Computed values

Formula  Symmetry  Case  Method  Remark  E_form [eV]
Y3O4Cl  Cmcm  neutral O vacancy (site 1 of 3), 32-atom cell, from the pure elements  vdW-DF-C09  doubtful: it includes the strain energy of another functional's geometry  7.20
cubic NiCdCs₂F₆  Fm3̄m  neutral vacant Cs site (Va_{Cs}), 30-atom cell, from the pure elements  GGA-PBEsol  not the ground state  4.67
triclinic NaBH₃  P1̄  neutral native B interstitial (Bᵢ), 60-atom cell, from the pure elements  DFT-LDA  doubtful: it includes the strain energy of another functional's geometry  3.05
monoclinic W₃TaS₅Se₃  Cm  neutral Se-on-W antisite defect (Se_{W}) (site 2 of 3), 24-atom cell, from the pure elements  vdW-DF-cx  doubtful: it includes the strain energy of another functional's geometry  4.69
hexagonal Ga₃RhCa₃Ge₂  P6̄2m  neutral Ge-on-Ga antisite defect (Ge_{Ga}), 27-atom cell, from the pure elements  GGA-PBEsol  -  -0.07
Nb4Co5Sb5  I-4  neutral Sb-on-Co antisite (8-fold site), 28-atom cell, from the pure elements  HSE  doubtful: it includes the strain energy of another functional's geometry  6.08
monoclinic Cu₂GeTe₃ (copper germanium telluride)  Cc  neutral H interstitial (Hᵢ), 36-atom cell, from the pure elements  GGA-PBEsol  -  1.01
tetragonal GaNbO₄ (gallium niobate)  I4₁md  neutral vacant Ga site (Va_{Ga}), 36-atom cell, from the pure elements  r²SCAN  -  9.34